{"compound": "dissociative attachment process e + WF₃Cl → F⁻ + WF₂Cl in the gas phase", "method": "B2GP-PLYP-D3(BJ)//ωB97X-D3(BJ)", "remark": "not checked against measurements; a ground state's spin is unsure", "thermochemical threshold at 0 K [eV]": 1.83}
{"compound": "gas-phase dissociative ionization e⁻ + GaHEt → GaH⁺ + C2H5 + 2 e⁻", "method": "r2SCAN-D4//ωB97X-D3(BJ)", "remark": "not checked against measurements", "thermochemical threshold at 0 K [eV]": 9.63}
{"compound": "reaction ZnCl₂(CO)(g) + e⁻ → ZnCl(CO)⁺(g) + Cl(g) + 2e⁻", "method": "ωB97M-V//ωB97X-D3(BJ)", "remark": "not checked against measurements", "thermochemical threshold at 0 K [eV]": 11.62}
{"compound": "dissociative electron attachment to gas-phase AlF₃(py) yielding F⁻ and AlF₂(py)", "system": "py: pyridine", "method": "ωB97M-V//ωB97X-D3(BJ)", "remark": "not checked against measurements", "thermochemical threshold at 0 K [eV]": 3.88}